Within LAK on r2SCAN geometries, a Ga atom (bonded to 4 O; 3.39 Å from the defect) at an O vacancy holding one H (charge -1; as H on metal; the missing O was bonded to 3 In and 1 Ga; nearest metals Ga at 1.6 Å, In at 2.2 Å, In at 2.4 Å, In at 2.5 Å and Ga at 3.4 Å) in amorphous multicomponent oxide with In, Ga and Zn cations in a mole ratio of 2:1:2 (remark: such values missed their lab check; a learned potential made the glass; the structure isn't a minimum in HSE06; it may ionize in a larger cell; metals trap two of the electrons, and in HSE06 such forms are almost never as stable as charge +1; the sign means little, as η is near 1) is found to have a ⁷¹Ga quadrupolar coupling constant C_Q of -16.9 MHz.
A Ga atom (bonded to 5 O; 3.83 Å from the defect) at an O vacancy (charge +2; the missing O was bonded to 1 Ga and 2 Zn; nearest metals Zn at 2.6 Å, Zn at 2.8 Å, Zn at 2.9 Å, Ga at 2.9 Å and Ga at 3.5 Å) in non-crystalline InGaZnO₄ was studied in HSE06 on r2SCAN geometries (remark: such values missed their lab check; a learned potential made the glass), where its ⁷¹Ga quadrupolar coupling constant C_Q equals 19.8 MHz.
Within LAK on r2SCAN geometries, a Ga atom (bonded to 5 O at 1.85 to 2.19 Å) in amorphous multicomponent oxide with In, Ga and Zn cations in a mole ratio of 1:3:2 (quenched structure 1, no defects) (remark: such values missed their lab check; a learned potential made the glass) is found to have a ⁷¹Ga quadrupolar coupling constant C_Q of -14.7 MHz.
Within LAK on r2SCAN geometries, a Ga atom (bonded to 5 O; 3.97 Å from the defect) at an O vacancy holding two H (charge 0; as two H on metals; the missing O was bonded to 1 In and 2 Ga; nearest metals Ga at 1.8 Å, In at 2.1 Å, Ga at 2.5 Å, Zn at 3.3 Å and Ga at 3.4 Å) in amorphous multicomponent oxide with In, Ga and Zn cations in a mole ratio of 2:3:1 (remark: such values missed their lab check; a learned potential made the glass) is found to have a ⁷¹Ga quadrupolar coupling constant C_Q of 15.6 MHz.
Within LAK on r2SCAN geometries, a Ga atom (with a share of the trapped electrons; neighbours O at 1.90, 1.90 and 1.93 Å; nearest metal Ga at 2.60 Å; 1.36 Å from the defect) at an O vacancy (charge 0; the missing O was bonded to 3 Ga; nearest metals Ga at 1.4 Å, Ga at 1.6 Å, Ga at 2.1 Å, Ga at 3.0 Å and Ga at 3.4 Å) in non-crystalline Ga₂O₃ (remark: such values missed their lab check; a learned potential made the glass) is found to have a ⁷¹Ga quadrupolar coupling constant C_Q of -19.8 MHz and a quadrupolar asymmetry of 0.72.
Within HSE06 on r2SCAN geometries, a Ga atom (bonded to 5 O at 1.82 to 2.31 Å) in amorphous oxide of In and Ga in the atomic ratio 1:1 (quenched structure 2, no defects) (remark: such values missed their lab check; a learned potential made the glass) is found to have a ⁷¹Ga quadrupolar coupling constant C_Q of -25.5 MHz.
A Ga atom (bonded to 4 O; 2.82 Å from the defect) at interstitial H (charge +1; as a hydroxyl; nearest metals In at 2.6 Å, In at 2.7 Å, In at 2.8 Å, Ga at 2.8 Å and In at 2.9 Å) in amorphous multicomponent oxide with In, Ga and Zn cations in a mole ratio of 3:1:2 was studied in r2SCAN (remark: such values missed their lab check; a learned potential made the glass), where its ⁷¹Ga quadrupolar coupling constant C_Q equals 11.6 MHz and its quadrupolar asymmetry equals 0.56.
Within LAK on r2SCAN geometries, a Ga atom (bonded to 4 O; 3.17 Å from the defect) at an O vacancy (charge +2; the missing O was bonded to 1 In and 2 Zn; nearest metals In at 2.3 Å, Zn at 2.6 Å, Zn at 2.9 Å, Zn at 2.9 Å and Zn at 3.1 Å) in amorphous In-Ga-Zn oxide (In:Ga:Zn = 1:3:6) (remark: such values missed their lab check; a learned potential made the glass) is found to have a ⁷¹Ga quadrupolar coupling constant C_Q of -15.1 MHz.